First-principles data

According to r²SCAN, a Zn atom (bonded to 4 O; 3.34 Å from the defect) at an O vacancy holding one H (charge +1; as H on metal; the missing O was bonded to 1 In, 2 Ga and 1 Zn; nearest metals Ga at 2.0 Å, Ga at 2.0 Å, Zn at 2.1 Å, In at 2.4 Å and Zn at 3.7 Å) in low-density amorphous InGaZnO$_4$ (5.24 g/cm³) (remark: such values missed their lab check; a learned potential made the glass; the structure isn't a minimum in HSE06) has a ⁶⁷Zn C_Q of -23.6 MHz and an asymmetry η$_Q$ of the quadrupole coupling tensor of 0.17.